Calculated properties

Calculations on Ti substituting for Mo at the coincidence interface of tetragonal MoSi2(110) with bcc Ta(110) (1.06 nm² of interface per solute atom, supercell with 3:7 surface cells, rotation angle 24.7°, in-plane strains in Ta of 1.4% and -3.1%) with RPBE (remark: the same calculation in r2SCAN missed its lab check; an idealized interface, with no sites tried inside the Ta; the conductor would break within itself first) yield a Rice-Wang change in cleavage work per impurity atom (negative when embrittling), impurity left on the MoSi2 side of the cleaved interface of -0.49 eV.

Calculations on SiHI2 adsorbed on Si-terminated CoSi2(111) precovered with 5.4 Co per nm² (1.12 nm² cell) with rev-vdW-DF2 (remark: this method missed its lab check on clean surfaces) yield a ΔEf (vs. HI(g), SiH4(g), H2(g)) of -4.61 eV.

With r2SCAN+rVV10, we obtain for a (001)-oriented polar orthorhombic Hf0.5Zr0.5O2 film (space group Pca2_1) between two short-circuited RuAl(110) electrodes (8 cation planes thick, ordered alloy, CsCl-type RuAl strained to fit the film, abrupt single-domain model, polarization counted from cubic fluorite, with 1/2 O removed for each outermost cation at its top interface, polarized toward the top interface) (remark: not checked against measurements) a Pz(mid-film structure) − Pz(cubic fluorite) at zero field of 54.7 μC/cm², a displacement field D in the middle of the film of 54.6 μC/cm², a through-thickness strain in the middle of the film relative to bulk strained to the same in-plane lattice of -0.2 % and a mean out-of-plane polar cation–anion off-centring in the bulk material of 0.29 Å.

Calculations on the reaction Hf(NH3)Cp2Cl2* → Hf(NH2)Cp2Cl2* + H* on Hf/N-terminated HfN(100) with harmonic transition-state theory on r2SCAN+rVV10//rev-vdW-DF2 (remark: the same calculation in rev-vdW-DF2 missed its lab check on barriers; the barrier may be far too high, as the path may not begin at the reactant's lowest pose; only an estimate, as no saddle converged) yield a 200 °C forward rate constant, log10(k/s⁻¹) of 8.1, a 300 °C forward rate constant, log10(k/s⁻¹) of 9.0 and a 400 °C forward rate constant, log10(k/s⁻¹) of 9.5.

Calculations on a complex of Cl substituting for O and Zr substituting for Al in α-alumina (charge 0, spin 1, about C1 symmetry, nucleus: Al with 5 O at 1.77 to 2.04 Å and 1 Cl at 2.11 Å, 4.0 Å from the atom with the most spin) with DD-PBE0 on HSE06 geometries (remark: the ground state is unsure; the isotropic part lacks core polarization) yield an isotropic component of the aluminum-27 hyperfine interaction of 31.2 MHz and a b(²⁷Al) = (A∥ − A_iso)/2 of 1.61 MHz.

Calculations on the Si-N cleavage reaction in the SiN_x wet etch by aqueous H3PO4 (model cluster Si(NH2)2(OH)-NHSiH3) (4 extra explicit H2O, [etchant] = 1 M, associative pathway) with ωB97M-V/SMD//B3LYP-D4 (remark: this method missed its lab check; probably overstates the barrier, as another protonated group would leave first; ωB97M-V's Si-N barriers are far below those from measured etch rates) yield a Gibbs free energy of activation ΔG‡ at 25 °C for the greatest climb from the reactants or any previously reached minimum of 36.2 kJ mol⁻¹ and a per-bond log10 TST rate (rate in s⁻¹) for 1 M etchant at T = 25 °C of 6.4.

With PBEsol on rescaled r2SCAN geometries, we obtain for Ar at an interstitial site in dinickel silicide (#62) (Ar occupying the site of a dislodged Si atom, at 1 bar Ar partial pressure, if no compound precipitates) (remark: not checked against measurements; the whole cell distorts with the interstitial, so it may depend much on the cell's size; the small cell strains the interstitial, raising its energy) a common logarithm of the equilibrium Ar-to-host atom ratio in solid solution at 100 °C of -153.9, a common logarithm of the equilibrium Ar-to-host atom ratio in solid solution at 400 °C of -88.4 and a common logarithm of the equilibrium Ar-to-host atom ratio in solid solution at 800 °C of -57.9.

Calculations on near-interfacial V_O defect with one F atom added, a-HfO2 on a-SiO2 (5.5 angstroms inside the HfO2 (amorphous) from interface 1) with HISS (remark: one site in one model; shallow levels aren't counted) yield a stable defect charge from VBM to CBM of amorphous HfO2 of 1 e.

Calculations on H interstitial in an amorphous In-Sn mixed oxide (In:Sn = 5:1 by moles of metal) (mean value over the sites) with HSE06 (relaxed in HSE06) + transition-state theory with r2SCAN prefactors (remark: a learned potential made the glass; not checked against measurements) yield a log10 of the proton hop rate (s⁻¹) to another O, lowest-barrier hop, charge state +1, 100 °C of 5.5, a log10 of the proton hop rate (s⁻¹) to another O, lowest-barrier hop, charge state +1, 250 °C of 7.6 and a log10 of the proton hop rate (s⁻¹) to another O, lowest-barrier hop, charge state +1, 400 °C of 8.7.

With rev-vdW-DF2//r2SCAN+rVV10, we obtain for the reaction Hf* + 4 F* + 2 PMe3(g) → Hf vacancy + HfF4(PMe3)2(g) at a top Hf atom (originally bonded to 6 F) on non-crystalline HfOF2 (in-plane supercell area: 1.39 nm2) (remark: not checked against measurements; one site of one small amorphous model) an overall ΔE per removed atom of 0.75 eV.

Calculations on wurtzite Al0.67Sc0.33N with 8.33% Zn and 8.33% Hf on the cation sublattice (σ = 0, Al24Sc16Hf4Zn4N48 SQS (one configuration), lowest path found for P reversal of 48 f.u., no constraint on the path) with r²SCAN (remark: not checked against measurements) yield a transition-state energy for polarization switching, relative to the initial polar state of 45.8 meV per formula unit.

Calculations on the band of the antisymmetric Ti-Cl stretch of Cl bonded to Ru and Ti (one mode per cell) at the reacting site before the step TiCl2* → TiCl* + Cl* (earlier: TiCl4 dissociates at its bond to Cl, then the fragment gives Cl to the face) on bare Ru(0001) (1.0 nm² cell) with rev-vdW-DF2 (remark: not checked against measurements) yield an infrared intensity per cell for polarization perpendicular to the surface of 0.0 km/mol.